Calculated properties

Task: estimate the r²SCAN+rVV10 result for SiSO4 in P1.
Answer: energy of formation -2.04 eV per atom